{"formula": "monoclinic O₅V₂", "sg": "P2₁/m", "case": "temperature: 300", "xc": "r2SCAN+U+rVV10", "lattice thermal conductivity κ_l along the highest-conductivity direction at 300 K, calculated using r²SCAN+U with a dispersion correction [W/m-K]": 9.4, "average lattice thermal conductivity of the isotopically pure crystal at 300 K (BTE, r2SCAN+U) [W/m-K]": 5.20, "relative weight of four-phonon processes in the scattering of heat-conducting phonons at 300 K (r2SCAN+U Boltzmann transport) [%]": 9.0, "MFP above which phonons contribute half of κ_L at 300 K from the Boltzmann transport equation with r²SCAN+U [nm]": 15.3}
{"formula": "Sr2CoO2I2", "sg": "I4/mmm", "case": "temperature: 300", "xc": "r2SCAN+U+rVV10", "remark": "without scattering by spins", "lattice thermal conductivity κ_l along the highest-conductivity direction at 300 K, calculated using r²SCAN+U with a dispersion correction [W/m-K]": 3.9, "average lattice thermal conductivity of the isotopically pure crystal at 300 K (BTE, r2SCAN+U) [W/m-K]": 2.82, "r2SCAN+U phonon thermal conductivity in the a direction at 300 K from Boltzmann transport theory [W/m-K]": 3.89, "b-axis κ_L at 300 K from the phonon BTE with r2SCAN+U [W/m-K]": 3.89, "lattice thermal conductivity along the c axis at 300 K (BTE, r2SCAN+U) [W/m-K]": 0.66}